Computed values

r²SCAN predicts that Ba1 Ge1 Ti1 (space group P4/nmm) has a volume of 32.6 Å³/atom. PBEsol predicts that indium orthovanadate (InVO$_{4}$) (space group I4$_{1}$/a) has a density of 5.822 g/cm³, a mean distance to the nearest neighbour of 1.816 Å, a lattice constant a of 4.905 Å, a lattice constant c of 10.90 Å and a mean distance from the In site to its 8 nearest neighbours of 2.278 Å. Experimentally, InVO4 (phase not stated) has a density of 4.61 g/cm³ (crystalline phase). PBEsol predicts that Ga1 In3 Se2 Te2 (space group C2) has a volume of 27.8 Å³/atom. HSE06 gives Cd1 Pb1 S1 Se1 (space group P6$_{3}$mc) (-1.5% uniaxial strain along [0001]) a theoretical smallest direct gap of 1.933 eV. PET-OMat-S (machine-learned potential) predicts that FeB-type titanium monosilicide (+3% uniaxial strain along [001], other dimensions held) has a lowest optical phonon at the zone centre (negative if imaginary) of 154.2 cm⁻¹. PBE predicts that In1 Pd2 Sb1 (space group Pmma) (+2% biaxial strain in the (010) plane) has a density of states within about 0.2 eV of the Fermi level of 0.497 states/eV per atom, an energy relative to the unstrained cell of 5.181 meV/atom and a mean in-plane stress, positive in tension of 1.796 GPa. PET-OMat-S (machine-learned potential) predicts that Al1 In1 Pt1 (space group F$\bar{4}$3m) has a lowest optical phonon at the zone centre (negative if imaginary) of 154.4 cm⁻¹. PBE+D3(BJ) predicts that TaMoS2Se2 (space group P3m1) has an energy of formation of -0.88 eV/atom.